Calculated properties

| Compound | Symmetry | System | Method | Remark | Result |
|---|---|---|---|---|---|
| α-quartz silica | P3<sub>2</sub>21 | tellurium at the oxygen position, net spin 2 μB at charge +2 and 1 μB at charge +1, in a metastable form at charge +1 | HISS | such values missed their lab check | photon energy of vertical emission on electron capture at charge +2, if radiative 4.88 eV; Franck-Condon photoionization energy for electron release from charge +1 7.02 eV; photon energy of vertical emission on hole capture at charge +1, if radiative 1.96 eV; vertical absorption energy for exciting a valence band electron to the defect at charge +2 4.09 eV |
| m-hafnia | - | barium at the hafnium position, net spin 1 μB at charge +1 and 0 μB at charge 0 | DD-r2SCAN | such values missed their lab check | photon energy of vertical emission on electron capture at charge +1, if radiative 3.94 eV |